At the HISS level, interstitial H near the amorphous SiO₂/β-Ga₂O₃(-201) interface (1.6 Å from interface 2 in a-SiO₂, bonded to 1 O for q = +1 and to 1 Ga for q = -1) (remark: one site in one model; not converged with the cell's size; its depth differs with its charge; the same calculation in HSE06 missed its lab check) shows a transition level above valence band of β-Ga2O3 (+1/-1) of 4.46 eV.